DFT (PBEsol) gives rhombohedral LiSbO3 in R-3 (constrained to the LiBiO3 lattice) a static relative permittivity of 13.9.
PBE+U gives monoclinic sodium copper chromium oxide Na4Cu2CrO6 in Cm a lattice constant a of 11.45 angstrom, a lattice constant b of 8.487 angstrom, a unit cell dimension c of 8.379 angstrom and a β (conventional cell) of 108.7 deg.